DFT results

r2SCAN+rVV10 predicts that the etch step (*O)Si(OH)3 + H2O(g) → *OH + Si(OH)4(g) (H2O breaking the last Si-O back bond; once the site has reacted with 2 H2O) on hydroxylated (101) face of α-cristobalite (SiO2) bearing 4.9 Q³ silanols per nm² (in-plane cell area of 1.63 nm²) has a Si-O distance at the transition state (a bond that the reaction forms) of 1.78 Å, a O-H distance at the transition state (a bond that the reaction forms) of 1.45 Å, an oxygen–hydrogen separation in the transition state for the bond that breaks of 1.05 Å, a silicon–oxygen separation in the transition state for the bond that breaks of 2.18 Å and a lower limit for the imaginary reaction-coordinate frequency of the activated complex of 344 cm^-1.